Calculations on palladium on the carbon site (Pd(C)) in 3C-silicon carbide in F-43m with r²SCAN yield a Pd–Si nearest-neighbour bond length for charge +1 of 2.24 Å, a Pd dopant offset from the lattice site at q = +1 of 0.38 Å, a Pd–Si nearest-neighbour bond length for charge 0 of 2.25 Å and a Pd dopant offset from the lattice site at q = 0 of 0.46 Å.